## Bi4In2CuAg in No. 156
DFT (r2SCAN) results
density of electronic states g(E) within roughly 0.2 eV on either side of the Fermi level: 0.498 states/eV per atom

## IrTa2 in No. 139
DFT (LDA) results
density of electronic states g(E) within roughly 0.2 eV on either side of the Fermi level: 0.978 states/eV per atom
average band velocity magnitude at EF: 3.607 10⁵ m/s

## V7Ta in No. 139, +1.5% shear strain between [001] and [100]
r2SCAN+SOC results
density of electronic states g(E) within roughly 0.2 eV on either side of the Fermi level: 1.666 states/eV per atom

## SnAlFe in No. 107
DFT (LDA) results
density of electronic states g(E) within roughly 0.2 eV on either side of the Fermi level: 0.312 states/eV per atom
average band velocity magnitude at EF: 4.189 10⁵ m/s
spin polarisation near the Fermi level: 23.28 %
highest spin moment of any atom: 1.088 μ_B

## PbZn2AuBa in No. 107, on the lattice of BaAuZn2Ge
r2SCAN+rVV10 results
density of electronic states g(E) within roughly 0.2 eV on either side of the Fermi level: 0.348 states/eV per atom

## Au5Al in P4/mmm
LDA (VWN) results
density of electronic states g(E) within roughly 0.2 eV on either side of the Fermi level: 0.282 states/eV per atom

## Zn3PdBa in No. 221, at 2 GPa
DFT-PBEsol results
density of electronic states g(E) within roughly 0.2 eV on either side of the Fermi level: 0.539 states/eV per atom

## Ti3SiB in No. 63, on the lattice of Ti3SiC
DFT (LDA) results
density of electronic states g(E) within roughly 0.2 eV on either side of the Fermi level: 0.679 states/eV per atom

## Al5N3As2 in No. 160
DFT (r2SCAN) results
density of electronic states g(E) within roughly 0.2 eV on either side of the Fermi level: 0.268 states/eV per atom

## Pd3TeSe5 in No. 146
rev-vdW-DF2 results
density of electronic states g(E) within roughly 0.2 eV on either side of the Fermi level: 0.451 states/eV per atom

## HoCo3Cu2 in P6/mmm
DFT (r2SCAN) results
density of electronic states g(E) within roughly 0.2 eV on either side of the Fermi level: 0.720 states/eV per atom
spin polarisation near the Fermi level: -49.81 %
highest spin moment of any atom: 3.798 μ_B

## Sn2AgPd2Au in No. 156, on the lattice of AuPd2NiSn2
DFT (r2SCAN) results
density of electronic states g(E) within roughly 0.2 eV on either side of the Fermi level: 0.271 states/eV per atom

## Ni3Pt2Ru3Mn2 in No. 123
WC results
density of electronic states g(E) within roughly 0.2 eV on either side of the Fermi level: 1.242 states/eV per atom
spin polarisation near the Fermi level: -0.25 %
highest spin moment of any atom: 3.166 μ_B

## Ga2Pd5Sr in No. 71, -1.2% biaxial strain in the (100) plane
DFT (r2SCAN) results
density of electronic states g(E) within roughly 0.2 eV on either side of the Fermi level: 0.278 states/eV per atom
total energy per atom referenced to zero strain: 3.018 meV/atom
⟨σ∥⟩ (tension positive): -2.289 GPa

## Mn5VTa4 in No. 123, +2% biaxial strain in the (001) plane
TM results
density of electronic states g(E) within roughly 0.2 eV on either side of the Fermi level: 0.304 states/eV per atom

## Zn4La3Si2 in No. 189
hybrid DFT (HSE06) results
density of electronic states g(E) within roughly 0.2 eV on either side of the Fermi level: 0.446 states/eV per atom
Hill shear modulus: 27.92 GPa
polycrystalline Young's modulus (Hill): 73.43 GPa
elastic stiffness constant C11: 78.20 GPa
elastic stiffness constant C12: 55.62 GPa
elastic stiffness constant C13: 53.04 GPa

## LiCuAg3Zn4 in Imm2, +1% biaxial strain in the (010) plane
DFT-PBEsol results
density of electronic states g(E) within roughly 0.2 eV on either side of the Fermi level: 0.270 states/eV per atom
total energy per atom referenced to zero strain: 1.559 meV/atom
⟨σ∥⟩ (tension positive): 1.711 GPa

## BeCa3Ge6 in No. 6
HISS results
density of electronic states g(E) within roughly 0.2 eV on either side of the Fermi level: 0.214 states/eV per atom

## InPdF6 in No. 2, +2.4% uniaxial strain along [100], other dimensions held
AM05 results
remark: doubtful: the average over energy may be far from the value at the Fermi level itself, and can even change the other way
density of electronic states g(E) within roughly 0.2 eV on either side of the Fermi level: 0.586 states/eV per atom

## Hf2MoCoIr2Si3 in Amm2
r2SCAN-L results
density of electronic states g(E) within roughly 0.2 eV on either side of the Fermi level: 0.438 states/eV per atom
spin polarisation near the Fermi level: -8.78 %
highest spin moment of any atom: 0.556 μ_B

## BiIn4Te3 in No. 139
OFR2 results
density of electronic states g(E) within roughly 0.2 eV on either side of the Fermi level: 0.379 states/eV per atom

## MoZr2Hg in No. 123
TM results
density of electronic states g(E) within roughly 0.2 eV on either side of the Fermi level: 0.809 states/eV per atom
average band velocity magnitude at EF: 3.732 10⁵ m/s

## Rh2TaMg in No. 225
r2SCAN+SOC results
density of electronic states g(E) within roughly 0.2 eV on either side of the Fermi level: 0.701 states/eV per atom

## NdNiBi in F-43m
DFT (r2SCAN) results
density of electronic states g(E) within roughly 0.2 eV on either side of the Fermi level: 2.525 states/eV per atom
average band velocity magnitude at EF: 0.740 10⁵ m/s
spin polarisation near the Fermi level: 87.19 %
highest spin moment of any atom: 3.250 μ_B